r2SCAN+rVV10 predicts that Al₃InSb₄ [P4̄3m, #215] has a bulk modulus of 54 GPa.